Calculated properties

[r2SCAN+rVV10] BiCu₂I₅ (space group #87): E_form = -0.29 eV atom⁻¹
[DFT (r2SCAN)] Y₃Au₄In₂ (space group #38): E_form = -0.87 eV atom⁻¹
[DFT (r2SCAN)] YCo (space group #221), non-spin-polarized: E_form = 0.07 eV atom⁻¹
[r2SCAN+rVV10] LiAgS (space group #216): E_form = -0.76 eV atom⁻¹
[DFT (r2SCAN)] BaPtPbF (space group #129): E_form = -1.91 eV atom⁻¹
[DFT (r2SCAN)] LiRh₆Si₄ (space group #187): E_form = -0.81 eV atom⁻¹
[r2SCAN+rVV10] MnUO₄ (space group #74): E_form = -2.92 eV atom⁻¹
[hybrid DFT (HSE06)] ramsdellite TiO₂: E_form = -3.15 eV atom⁻¹; vs observed: TiO2 (phase not stated): formation enthalpy = -944.7 kJ/mol (298 K)
[DFT (r2SCAN)] SrCaCrTcO₆ (space group #4): E_form = -2.57 eV atom⁻¹
[rev-vdW-DF2] WTc₂Si (space group #225): E_form = -0.25 eV atom⁻¹
[DFT-PBE] Ca4Cu3O7 (space group Immm): E_form = -1.93 eV atom⁻¹
[DFT (r2SCAN)] Cs₂TlF₅ (space group #12): E_form = -2.58 eV atom⁻¹